O_i near the a-HfO<sub>2</sub>/a-SiO<sub>2</sub> interface, 5.0 Å into the amorphous SiO2 from interface 1, bonded to 1 O + 1 Si at charge 0, bonded to 2 Si at charge -2 | HSE06 hybrid DFT (remark: one site in one model; a metastable level; this method missed its lab check) | (0/-1) charge transition level above the VBM of amorphous HfO<sub>2</sub>: 3.53 eV | thermodynamic transition level (0/-1), energy below the conduction band minimum of amorphous HfO<sub>2</sub>: 2.02 eV | (0/-1) charge transition level above the VBM of amorphous SiO<sub>2</sub>: 4.30 eV | thermodynamic transition level (0/-1), energy below the conduction band minimum of amorphous SiO<sub>2</sub>: 3.17 eV | (-1/-2) charge transition level above the VBM of amorphous HfO<sub>2</sub>: 3.50 eV | thermodynamic transition level (-1/-2), energy below the conduction band minimum of amorphous HfO<sub>2</sub>: 2.05 eV